Simulation summary

When Ba5Bi2O10 (space group Cc) is calculated with DFT (r2SCAN), the max. EO coefficient rij is 4.62 pm/V, the largest EO figure of merit n³r is 39.6 pm/V and the maximum electro-optic figure of merit n³r/ε (ε along the field) is 2.25 pm/V.
When Ca₂Nb₃O₈ (space group C2/m) is calculated with DFT (r2SCAN) (remark: has imaginary modes), the softest phonon mode frequency (negative if unstable) is -141 cm-1.